First-principles data

Compound & Space group & System & Theory & Remark & Result \\
\hline
VSn2(101) & I4/mcm, no. 140 & 8.3 Å thick & PBEsol & - & computed band gap 0.00 eV \\
KNaSmTaO5(100) & P4/nmm, no. 129 & 5.7 Å thick & r2SCAN & - & net moment 0.56 μB per atom \\
Mg3Y2Co2(100) & Cmmm, no. 65 & 5.6 Å thick & HISS & - & work function 3.52 eV \\
TbCo2B2 & I4/mmm, no. 139 & - & r2SCAN & not the ground state & volume 11.8 Å³ per atom \\